formula & case & functional & remark & result \\
\hline
pristine Ru(0001) & reaction [C4H9N]H* + Hf(NMe2)4 → [C4H9N]Hf(NMe2)3* + HNMe2 (Hf(NMe2)4 = tetrakis(dimethylamido)hafnium) at a full inhibitor layer of butylamine (bound by BuNH2 → C4H10N* + ½ H2; 2.5 per nm²), in-plane cell area 1.57 nm², pressure of the gas 10 Pa & transition-state theory on r2SCAN+rVV10 & not checked against measurements; an unconfirmed saddle; with estimated vibrations & Arrhenius activation energy of the surface reaction starting from the adsorbed state at 250 °C 0.89 eV; log₁₀ of the Arrhenius prefactor for the surface reaction starting from the adsorbed state, in s⁻¹, at 250 °C 8.6; log k (base 10, k in s⁻¹) for the surface reaction from the adsorbed state at 250 °C 0.0; log10 of the reverse rate constant in s⁻¹ at 250 °C 8.6; log10 of the reaction probability at 250 °C -10.5 \\
Cu2O(100) with 5.6 bridging OH per nm² (a model of copper's native oxide) & reaction Ru(EtCp)2 → C14H17Ru* + H* (by C-H scission, and then H2O leaves to the gas; Ru(EtCp)2 = bis(ethylcyclopentadienyl)ruthenium) at a full inhibitor layer of acetylacetone (enol) (bound by Hacac + OH* → C5H7O2* + H2O; 2.8 per nm²), 1.43 nm² cell, gas at 10 Pa & transition-state theory on optB88-vdW//r2SCAN+rVV10 & not checked against measurements; with estimated vibrations & Arrhenius activation energy of the surface reaction starting from the adsorbed state at 250 °C 2.79 eV; log k (base 10, k in s⁻¹) for the surface reaction from the adsorbed state at 250 °C -12.8; log10 of the reverse rate constant in s⁻¹ at 250 °C 7.9; E$_{a}$ for desorption of the gaseous product (Arrhenius, 250 °C) 1.45 eV; base-10 logarithm of the product desorption rate constant in s⁻¹ at 250 °C 2.5; log10(forward TOF / s⁻¹) at 250 °C, without the back reaction -20.0 \\
pristine Mo(110) & reaction Zr(NMe2)4 → C8H23N4Zr* + H* (by C-H scission; Zr(NMe2)4 = tetrakis(dimethylamido)zirconium), in-plane cell area 1.12 nm², pressure of the gas 10 Pa & transition-state theory on optB88-vdW//r2SCAN+rVV10 & r2SCAN+rVV10 missed its lab check on sticking probabilities; crowded by its periodic images; with estimated vibrations & Arrhenius activation energy of the surface reaction starting from the adsorbed state at 250 °C 0.36 eV; log k (base 10, k in s⁻¹) for the surface reaction from the adsorbed state at 250 °C 9.8; log10 of the reverse rate constant in s⁻¹ at 250 °C 1.9; log10 of the reaction probability at 250 °C 0.0 \\
methylated amorphous SiO$_{2}$ with 2.8 × 10¹⁴ Si-CH$_{3}$/cm² and 1.4 × 10¹⁴ OH/cm² (SiOCH model) & reaction O-H* + MoF6 → O-MoF5* + HF, in-plane cell area 1.45 nm², pressure of the gas 10 Pa & transition-state theory on optB88-vdW//r2SCAN+rVV10 & r2SCAN+rVV10 missed its lab check on sticking probabilities; one patch of a glass that a learned potential made; the slab may have a lower form & Arrhenius activation energy of the surface reaction starting from the adsorbed state at 250 °C 0.89 eV; log k (base 10, k in s⁻¹) for the surface reaction from the adsorbed state at 250 °C 2.4; log10 of the reverse rate constant in s⁻¹ at 250 °C 3.1; log10 of the reaction probability at 250 °C -8.1 \\
pristine Cu(111) & reaction [C6H5N]H* + RuO4 → [C6H5N]ORuO2(OH)* at a full inhibitor layer of aniline (bound by aniline → C6H6N* + ½ H2; 5.4 per nm²), in-plane cell area 1.48 nm², pressure of the gas 10 Pa & transition-state theory on rev-vdW-DF2//r2SCAN+rVV10 & not checked against measurements; with estimated vibrations & Arrhenius activation energy of the surface reaction starting from the adsorbed state at 250 °C 0.61 eV; log k (base 10, k in s⁻¹) for the surface reaction from the adsorbed state at 250 °C 5.7; log10 of the reverse rate constant in s⁻¹ at 250 °C -0.1; log10 of the reaction probability at 250 °C -5.8 \\
amorphous Al$_{2}$O$_{3}$ surface bearing 7.2 OH groups per nm² & reaction [C4H9O3P]H* + HfCl4 → [C4H9O3P]HfCl3* + HCl at a full inhibitor layer of butylphosphonic acid (bound by BuPO3H2 + OH* → PC4H10O3* + H2O; 5.4 per nm²), in-plane cell area 1.11 nm², pressure of the gas 10 Pa & transition-state theory on HSE06-D3(BJ)//r2SCAN+rVV10 & not checked against measurements; from a constrained structure, not a true saddle; one patch of a glass that a learned potential made; the reference layer relaxed to a lower form; the slab has a lower form; the top may be a constrained point on the way into the layer; with estimated vibrations & Arrhenius activation energy of the surface reaction starting from the adsorbed state at 250 °C 0.79 eV; log k (base 10, k in s⁻¹) for the surface reaction from the adsorbed state at 250 °C 4.9; log10 of the reaction probability at 250 °C -8.0 \\
a-Si$_{3}$N$_{4}$ with 4.3 NH$_{2}$/nm² and 4.3 NH/nm² & reaction [CHO2]* + HfCl4 → Cl* + [CHO2]HfCl3 at a full inhibitor layer of HCOOH (bound by HCOOH + NH2* → CHO2* + NH3; 4.3 per nm²), less one molecule per cell,, in-plane cell area 1.16 nm², pressure of the gas 10 Pa & transition-state theory on r2SCAN+rVV10 & not checked against measurements; an unconfirmed saddle; its edge-sharing tetrahedra may be unusually reactive; one patch of a glass that a learned potential made; the slab has a lower form; with estimated vibrations & Arrhenius activation energy of the surface reaction starting from the adsorbed state at 250 °C 1.39 eV; log₁₀ of the Arrhenius prefactor for the surface reaction starting from the adsorbed state, in s⁻¹, at 250 °C 13.1; log k (base 10, k in s⁻¹) for the surface reaction from the adsorbed state at 250 °C -0.3; log10 of the reverse rate constant in s⁻¹ at 250 °C 6.9; log10 of the reaction probability at 250 °C -2.6 \\
bare W(110) & reaction Ru(tmm)(CO)3 → C7H5O3Ru* + H* (by C-H scission; Ru(tmm)(CO)3 = tricarbonyl(trimethylenemethane)ruthenium) at a full inhibitor layer of (dimethylamino)trimethylsilane (bound by SiMe3(NMe2) → SiC5H14N* + ½ H2; 2.0 per nm²), 1.48 nm² cell, gas at 10 Pa & transition-state theory on optB88-vdW//r2SCAN+rVV10 & not checked against measurements; with estimated vibrations & Arrhenius activation energy of the surface reaction starting from the adsorbed state at 250 °C 0.91 eV; log k (base 10, k in s⁻¹) for the surface reaction from the adsorbed state at 250 °C 1.5; log10 of the reverse rate constant in s⁻¹ at 250 °C 5.7; log10 of the reaction probability at 250 °C -12.1 \\
bare TiN(100) & reaction Ru(EtCp)2 → C14H17Ru* + H* (by C-H scission, on the surface's metal atoms; Ru(EtCp)2 = bis(ethylcyclopentadienyl)ruthenium) at a full inhibitor layer of butanethiol (bound by BuSH → C4H9S* + ½ H2; 5.6 per nm²), less one molecule per cell,, 1.78 nm² cell, gas at 10 Pa & transition-state theory on r2SCAN+rVV10 & not checked against measurements; from a constrained structure, not a true saddle; the inhibitors move aside, over an unknown barrier; the reference layer relaxed to a lower form; with estimated vibrations & Arrhenius activation energy of the surface reaction starting from the adsorbed state at 250 °C 2.74 eV; log₁₀ of the Arrhenius prefactor for the surface reaction starting from the adsorbed state, in s⁻¹, at 250 °C 13.5; log k (base 10, k in s⁻¹) for the surface reaction from the adsorbed state at 250 °C -12.9; log10 of the reaction probability at 250 °C -26.2 \\
amorphous HfO$_{2}$ surface bearing 6.7 OH groups per nm² & reaction benzaldehyde → benzaldehyde* (bound by its C and its O), in-plane cell area 1.19 nm², pressure of the gas 10 Pa & transition-state theory on r2SCAN+rVV10 & this method missed its lab check on sticking probabilities; one patch of a glass that a learned potential made & Arrhenius activation energy of the surface reaction starting from the adsorbed state at 250 °C 0.56 eV; log₁₀ of the Arrhenius prefactor for the surface reaction starting from the adsorbed state, in s⁻¹, at 250 °C 12.3; log k (base 10, k in s⁻¹) for the surface reaction from the adsorbed state at 250 °C 6.9; log10 of the reverse rate constant in s⁻¹ at 250 °C 12.7; log10(forward TOF / s⁻¹) at 250 °C, without the back reaction 4.3 \\
amorphous TiO$_{2}$ surface bearing 4.1 OH groups per nm² & reaction [C4H10O3P]H* + HfCl4 → [C4H10O3P]HfCl3* + HCl at a full inhibitor layer of butylphosphonic acid (bound by BuPO3H2 + OH* → PC4H10O3* + H2O; 3.4 per nm²), in-plane cell area 1.46 nm², pressure of the gas 10 Pa & transition-state theory on rev-vdW-DF2//r2SCAN+rVV10 & not checked against measurements; an unconfirmed saddle; one patch of a glass that a learned potential made; with estimated vibrations & Arrhenius activation energy of the surface reaction starting from the adsorbed state at 250 °C 0.87 eV; log k (base 10, k in s⁻¹) for the surface reaction from the adsorbed state at 250 °C 4.8; log10 of the reaction probability at 250 °C -0.2 \\
Si(100)-(2×1), with one NH2 and one H on each dimer, and every NH2 on the same side of the row & reaction aniline → NHPh* + H* (by N-H scission, opening one of the surface's Si-Si bonds), 1.18 nm² cell, gas at 10 Pa & transition-state theory on HSE06-D3(BJ)//r2SCAN+rVV10 & r2SCAN+rVV10 missed its lab check on sticking probabilities; the saddle covers only part of the step & Arrhenius activation energy of the surface reaction starting from the adsorbed state at 250 °C 1.16 eV; log k (base 10, k in s⁻¹) for the surface reaction from the adsorbed state at 250 °C 0.0; log10 of the reverse rate constant in s⁻¹ at 250 °C 0.5; log10(forward TOF / s⁻¹) at 250 °C, without the back reaction -6.5 \\
pristine Co(0001) & reaction Ru(EtCp)2 → C14H17Ru* + H* (by C-H scission; Ru(EtCp)2 = bis(ethylcyclopentadienyl)ruthenium) at a full inhibitor layer of acetic acid (bound by AcOH → C2H3O2* + ½ H2; 6.8 per nm²), in-plane cell area 1.47 nm², pressure of the gas 10 Pa & transition-state theory on rev-vdW-DF2//r2SCAN+rVV10 & not checked against measurements; an unconfirmed saddle; the inhibitors move aside, over an unknown barrier; with estimated vibrations & Arrhenius activation energy of the surface reaction starting from the adsorbed state at 250 °C 1.94 eV; log k (base 10, k in s⁻¹) for the surface reaction from the adsorbed state at 250 °C -5.6; log10 of the reverse rate constant in s⁻¹ at 250 °C 9.7; log10 of the reaction probability at 250 °C -19.4 \\
model native oxide of Mo: a-MoO$_{3}$, 4.1 OH nm⁻² & reaction O-H* + Ru(tmm)(CO)3 → O-Ru(CO)3(tmm·H)* (Ru(tmm)(CO)3 = tricarbonyl(trimethylenemethane)ruthenium) at a full inhibitor layer of 3-hexyne (bound by hexyne + H* → C6H11*; 2.7 per nm²), less one molecule per cell,, in-plane cell area 1.46 nm², pressure of the gas 10 Pa & transition-state theory on optB88-vdW//r2SCAN+rVV10 & not checked against measurements; a surface atom is drawn up, over an unknown barrier; an unconfirmed saddle; one patch of a glass that a learned potential made; with estimated vibrations & Arrhenius activation energy of the surface reaction starting from the adsorbed state at 250 °C 1.66 eV; log k (base 10, k in s⁻¹) for the surface reaction from the adsorbed state at 250 °C -3.3; log10 of the reverse rate constant in s⁻¹ at 250 °C 1.3; log10(forward TOF / s⁻¹) at 250 °C, without the back reaction -7.6 \\